HISS run on CdPb4Te5, (100)-oriented slab, around 8 Å thick, {322} surface in the parent cubic setting finished: ionisation energy = 5.0 eV
rVV10 run on CdPSSe2 in No. 12, 2D sheet, 1L nanosheet finished: ionisation energy = 5.9 eV
r2SCAN+rVV10 run on InSbSeTe2 in No. 166, 2D sheet, 2 monolayers finished: ionisation energy = 4.9 eV
HSE06+D3 run on At2Cd in No. 164, 2D sheet, 3 monolayers finished: ionisation energy = 6.3 eV
vdW-DF-cx run on GeN2Sr (110) in No. 122, film thickness 8.0 Å finished: ionisation energy = 3.7 eV
DFT (PBEsol) run on Cd4Se5Zn (11-20) in No. 160, film thickness 6.3 Å finished: ionisation energy = 5.6 eV
DFT (r2SCAN) run on As2SeTe2, neutral antisite tellurium on the selenium sublattice in a sheet, 60-atom simulation cell finished: ionisation energy = 5.0 eV
DFT (r2SCAN) run on ClI2Rh, 2D sheet finished: ionisation energy = 6.0 eV